Calculated properties

* monoclinic HfO2 (P21/c), vacancy of O next to a vacancy of O, charge +1, spin 1/2, on the O site with 4 Hf at a mean 2.20 Å and the O site with 3 Hf at a mean 2.08 Å, about C1 symmetry, nucleus: O with 3 Hf at 2.05 to 2.10 Å, 3.64 Å from the atom with the most spin: r2SCAN on HSE06 geometries nuclear quadrupole coupling constant of ¹⁷O 0.84 MHz, local spin population from Voronoi analysis 0.034 electrons
* α-quartz SiO2, silver interstitial, charge +2, spin 1/2, about C2 symmetry, nucleus: O with 2 Si at 1.57 to 1.63 Å, 4.16 Å from the atom with the most spin, mean of 2 alike: r2SCAN on HSE06 geometries nuclear quadrupole coupling constant of ¹⁷O -5.01 MHz, local spin population from Voronoi analysis 0.015 electrons
* α-Al2O3, missing aluminum atom, charge 0, spin 3/2, about C3 symmetry, nucleus: O with 3 Al at 1.76 to 1.86 Å, 2.81 Å from the atom with the most spin, mean of 3 alike: r2SCAN on HSE06 geometries (remark: the ground state is unsure) nuclear quadrupole coupling constant of ¹⁷O 1.79 MHz, local spin population from Voronoi analysis 0.070 electrons